Simulation summary

According to PBEsol, Li4TiSnO6 (C2/m) (remark: doubtful: the cell and its end members may not have kept one structure) has a mixing enthalpy with respect to Cmmm Li₂SnO₃ and Cmmm Li₂TiO₃ of 25.40 meV/atom.